Computed values

RbZn2GaSe3S (C2/c); r2SCAN; compression modulus 40 GPa
Hf4TaN5 (I4/m); r2SCAN; ρ 14.07 g/cm³; decomposition energy (negative if stable) 97 meV/atom; atomization energy per atom 7.44 eV atom⁻¹; density of states at the Fermi level 0.22 per eV per atom